Within r2SCAN, Cd6ZnHgSe8 (space group P1) is found to have a mass per unit volume of 5.795 g/cc, an avg. NN distance r<sub>NN</sub> of 2.594 Å, a lattice parameter a of 7.027 Å, a lattice constant b of 7.450 Å, a cell parameter along the c axis of 8.607 Å and a mean separation ⟨d⟩ between zinc and its 4 closest neighbors of 2.473 Å.
BaCaZr2O6 (space group I-42m) was studied in r2SCAN, where its mass per unit volume equals 5.412 g/cc, its avg. NN distance r<sub>NN</sub> equals 2.205 Å, its mean separation ⟨d⟩ between barium and its 12 closest neighbors equals 2.939 Å and its mean separation ⟨d⟩ between calcium and its 12 closest neighbors equals 2.919 Å.
Within PBE, Na<sub>3</sub>SbSeS<sub>3</sub> (space group #160) is found to have a mass per unit volume of 3.061 g/cc, an avg. NN distance r<sub>NN</sub> of 2.603 Å, a lattice parameter a of 10.21 Å, a cell parameter along the c axis of 6.601 Å, an average distance between each S atom and its closest neighbour of 2.364 Å and an average distance between each Se atom and its closest neighbour of 2.525 Å.
Within LDA, SrCa<sub>3</sub>Zn<sub>2</sub>W<sub>2</sub>O<sub>12</sub> (space group #1) is found to have a mass per unit volume of 6.498 g/cc, an avg. NN distance r<sub>NN</sub> of 2.011 Å, a lattice parameter a of 5.392 Å, a lattice constant b of 5.553 Å, a cell parameter along the c axis of 7.668 Å and a mean separation ⟨d⟩ between strontium and its 8 closest neighbors of 2.558 Å.
Within PBEsol, titanium mononitride (space group #139) is found to have a mass per unit volume of 5.523 g/cc, an avg. NN distance r<sub>NN</sub> of 2.102 Å and a mean separation ⟨d⟩ between titanium and its 6 closest neighbors of 2.103 Å. Experimentally, TiN (Fm-3m) has a density of 5.43 g/cm³ (theoretical density).
Within PBEsol, Fe<sub>3</sub>NiAs<sub>2</sub> (space group #31) is found to have a mass per unit volume of 8.748 g/cc, an avg. NN distance r<sub>NN</sub> of 2.283 Å, a lattice parameter a of 3.660 Å, a lattice constant b of 5.729 Å, a cell parameter along the c axis of 6.809 Å and a mean separation ⟨d⟩ between arsenic and its 9 closest neighbors of 2.408 Å.
Within r2SCAN, Cd6SeSTe4 (space group Cm) is found to have a mass per unit volume of 5.538 g/cc, an avg. NN distance r<sub>NN</sub> of 2.699 Å, a lattice parameter a of 19.58 Å, a lattice constant b of 4.513 Å, a cell parameter along the c axis of 9.039 Å and a β (conventional cell) of 103.3 degrees.
Within PBEsol, In<sub>2</sub>Ga<sub>2</sub>AsN<sub>3</sub> (space group #42) is found to have a mass per unit volume of 6.404 g/cc, an avg. NN distance r<sub>NN</sub> of 2.085 Å, a lattice parameter a of 7.018 Å, a lattice constant b of 7.223 Å, a cell parameter along the c axis of 9.945 Å and a mean separation ⟨d⟩ between nitrogen and its 4 closest neighbors of 2.103 Å.
Pb<sub>4</sub>HfZrSn<sub>2</sub>O<sub>12</sub> (space group #38) was studied in PBE, where its mass per unit volume equals 8.749 g/cc, its avg. NN distance r<sub>NN</sub> equals 2.150 Å, its lattice parameter a equals 8.256 Å, its lattice constant b equals 8.309 Å, its cell parameter along the c axis equals 8.455 Å and its mean separation ⟨d⟩ between zirconium and its 6 closest neighbors equals 2.110 Å.
Within PBE, Li<sub>2</sub>TaNbO<sub>6</sub> (space group #146) is found to have a mass per unit volume of 5.873 g/cc, an avg. NN distance r<sub>NN</sub> of 1.940 Å, a lattice parameter a of 5.189 Å, a cell parameter along the c axis of 13.96 Å, a mean separation ⟨d⟩ between niobium and its 3 closest neighbors of 1.901 Å and a mean separation ⟨d⟩ between tantalum and its 3 closest neighbors of 1.912 Å.
YTaSe6 (space group Pm) was studied in r²SCAN+D3(BJ), where its mass per unit volume equals 6.568 g/cc, its avg. NN distance r<sub>NN</sub> equals 2.577 Å, its lattice parameter a equals 5.334 Å, its lattice constant b equals 3.677 Å, its cell parameter along the c axis equals 9.644 Å and its β (conventional cell) equals 96.18 degrees.
Ba<sub>4</sub>Mg<sub>2</sub>In<sub>2</sub>SiGe<sub>3</sub> (space group #42) was studied in PBEsol, where its mass per unit volume equals 4.930 g/cc, its avg. NN distance r<sub>NN</sub> equals 2.951 Å, its lattice parameter a equals 9.197 Å, its lattice constant b equals 9.891 Å, its cell parameter along the c axis equals 15.90 Å and its mean separation ⟨d⟩ between germanium and its 3 closest neighbors equals 2.668 Å.
KNaBiNbO<sub>6</sub> (space group #216) was studied in r2SCAN, where its mass per unit volume equals 5.729 g/cc, its avg. NN distance r<sub>NN</sub> equals 2.163 Å, its lattice parameter a equals 8.110 Å, its mean separation ⟨d⟩ between potassium and its 12 closest neighbors equals 2.868 Å and its mean separation ⟨d⟩ between sodium and its 12 closest neighbors equals 2.868 Å.
Within PBE, CaMgCdS<sub>3</sub> (space group #189) is found to have a mass per unit volume of 3.273 g/cc, an avg. NN distance r<sub>NN</sub> of 2.581 Å, a lattice parameter a of 6.651 Å, a cell parameter along the c axis of 7.230 Å and a mean separation ⟨d⟩ between cadmium and its 3 closest neighbors of 2.487 Å.
YTaO4 (space group P21/c) was studied in PBEsol, where its mass per unit volume equals 7.113 g/cc, its avg. NN distance r<sub>NN</sub> equals 2.011 Å, its lattice parameter a equals 5.832 Å, its lattice constant b equals 4.949 Å, its cell parameter along the c axis equals 5.760 Å and its β (conventional cell) equals 110.4 degrees. Experimentally, YTaO4 (phase not stated) has a density of 7.5 g/cm³ (Nb-activated phosphor).
Within PBE, B2 CuPd is found to have a mass per unit volume of 10.30 g/cc, an avg. NN distance r<sub>NN</sub> of 2.611 Å, a mean separation ⟨d⟩ between palladium and its 12 closest neighbors of 2.746 Å and a mean separation ⟨d⟩ between copper and its 12 closest neighbors of 2.746 Å.
Within PBE, In3AsP2 (space group P4mm) is found to have a mass per unit volume of 5.820 g/cc, an avg. NN distance r<sub>NN</sub> of 2.618 Å, a lattice parameter a of 3.985 Å, a cell parameter along the c axis of 8.646 Å and a mean separation ⟨d⟩ between phosphorus and its 6 closest neighbors of 2.786 Å.
Li<sub>2</sub>AlInSe<sub>4</sub> (space group #82) was studied in PBEsol, where its mass per unit volume equals 3.998 g/cc, its avg. NN distance r<sub>NN</sub> equals 2.458 Å, its lattice parameter a equals 5.921 Å, its cell parameter along the c axis equals 11.17 Å, its mean separation ⟨d⟩ between indium and its 4 closest neighbors equals 2.589 Å and its mean separation ⟨d⟩ between aluminum and its 4 closest neighbors equals 2.398 Å.
CdHg<sub>3</sub>Te<sub>4</sub> (space group #221) was studied in LDA, where its mass per unit volume equals 9.624 g/cc, its avg. NN distance r<sub>NN</sub> equals 2.978 Å, its lattice parameter a equals 5.956 Å, its mean separation ⟨d⟩ between cadmium and its 6 closest neighbors equals 2.978 Å and its mean separation ⟨d⟩ between mercury and its 6 closest neighbors equals 2.978 Å.
V<sub>2</sub>W<sub>2</sub>S<sub>7</sub>Se (space group #6) was studied in PBE+D3(BJ), where its mass per unit volume equals 6.216 g/cc, its avg. NN distance r<sub>NN</sub> equals 2.369 Å, its lattice parameter a equals 5.488 Å, its lattice constant b equals 3.163 Å, its cell parameter along the c axis equals 11.90 Å and its β (conventional cell) equals 90.28 degrees.
Within LDA, Ba<sub>2</sub>SrTi<sub>3</sub>O<sub>9</sub> (space group #164) is found to have a mass per unit volume of 5.985 g/cc, an avg. NN distance r<sub>NN</sub> of 2.118 Å, a lattice parameter a of 5.542 Å, a cell parameter along the c axis of 6.779 Å, a mean separation ⟨d⟩ between barium and its 12 closest neighbors of 2.777 Å and a mean separation ⟨d⟩ between strontium and its 12 closest neighbors of 2.755 Å.
AsP (space group #36) was studied in PBE+D3(BJ), where its mass per unit volume equals 4.468 g/cc, its avg. NN distance r<sub>NN</sub> equals 2.373 Å, its lattice parameter a equals 3.557 Å, its lattice constant b equals 10.55 Å, its cell parameter along the c axis equals 4.194 Å and its mean separation ⟨d⟩ between phosphorus and its 3 closest neighbors equals 2.380 Å.
Zr<sub>3</sub>SiC<sub>4</sub> (space group #186) was studied in PBE, where its mass per unit volume equals 5.091 g/cc, its avg. NN distance r<sub>NN</sub> equals 2.001 Å, its lattice parameter a equals 7.394 Å, its cell parameter along the c axis equals 4.820 Å, its mean separation ⟨d⟩ between silicon and its 4 closest neighbors equals 1.951 Å and its mean separation ⟨d⟩ between zirconium and its 4 closest neighbors equals 2.227 Å.
Within PBEsol, CaSn3Ta4O14 (space group R-3m) is found to have a mass per unit volume of 7.580 g/cc, an avg. NN distance r<sub>NN</sub> of 2.064 Å, a lattice parameter a of 7.453 Å, a cell parameter along the c axis of 18.36 Å, a mean separation ⟨d⟩ between calcium and its 2 closest neighbors of 2.237 Å and a mean separation ⟨d⟩ between tin and its 2 closest neighbors of 2.304 Å.
Within PBEsol, CuRh2O4 (space group Fd-3m) is found to have a mass per unit volume of 7.284 g/cc, an avg. NN distance r<sub>NN</sub> of 2.007 Å, a lattice parameter a of 8.471 Å and a mean separation ⟨d⟩ between copper and its 4 closest neighbors of 1.998 Å.
Within PBE+D3(BJ), Al<sub>3</sub>B<sub>3</sub>N<sub>3</sub>Sb<sub>2</sub>P (space group #189) is found to have a mass per unit volume of 3.908 g/cc, an avg. NN distance r<sub>NN</sub> of 1.891 Å, a lattice parameter a of 5.806 Å, a cell parameter along the c axis of 6.259 Å, a mean separation ⟨d⟩ between phosphorus and its 3 closest neighbors of 1.757 Å and a mean separation ⟨d⟩ between antimony and its 3 closest neighbors of 2.030 Å.
Within PBE, HfMo<sub>2</sub>Nb<sub>2</sub>C<sub>5</sub> (space group #44) is found to have a mass per unit volume of 9.211 g/cc, an avg. NN distance r<sub>NN</sub> of 2.215 Å, a lattice parameter a of 3.144 Å, a lattice constant b of 4.466 Å, a cell parameter along the c axis of 15.82 Å and a mean separation ⟨d⟩ between molybdenum and its 6 closest neighbors of 2.225 Å.
Within PBE, HfTaN<sub>2</sub> (space group #174) is found to have a mass per unit volume of 13.32 g/cc, an avg. NN distance r<sub>NN</sub> of 2.154 Å, a lattice parameter a of 5.296 Å, a cell parameter along the c axis of 5.968 Å and a mean separation ⟨d⟩ between tantalum and its 6 closest neighbors of 2.189 Å.
Within PBEsol, Zn<sub>3</sub>HgCd<sub>4</sub>Te<sub>8</sub> (space group #5) is found to have a mass per unit volume of 6.103 g/cc, an avg. NN distance r<sub>NN</sub> of 2.687 Å, a lattice parameter a of 8.977 Å, a lattice constant b of 12.61 Å, a cell parameter along the c axis of 8.976 Å and a β (conventional cell) of 90.01 degrees.
MnCo3Pt2Ni2 (space group C2/m) was studied in PBEsol, where its mass per unit volume equals 12.78 g/cc, its avg. NN distance r<sub>NN</sub> equals 2.543 Å, its lattice parameter a equals 8.870 Å, its lattice constant b equals 5.188 Å, its cell parameter along the c axis equals 5.087 Å and its β (conventional cell) equals 124.9 degrees.
Within PBEsol, Ga<sub>3</sub>AlSbPAs<sub>2</sub> (space group #6) is found to have a mass per unit volume of 4.776 g/cc, an avg. NN distance r<sub>NN</sub> of 2.435 Å, a lattice parameter a of 5.708 Å, a lattice constant b of 4.049 Å, a cell parameter along the c axis of 8.105 Å and a β (conventional cell) of 90.06 degrees.
Ga2LaYO6 (space group R32) was studied in r2SCAN, where its mass per unit volume equals 6.748 g/cc, its avg. NN distance r<sub>NN</sub> equals 2.038 Å, its lattice parameter a equals 5.479 Å, its cell parameter along the c axis equals 13.16 Å, its mean separation ⟨d⟩ between yttrium and its 3 closest neighbors equals 2.250 Å and its mean separation ⟨d⟩ between lanthanum and its 3 closest neighbors equals 2.375 Å.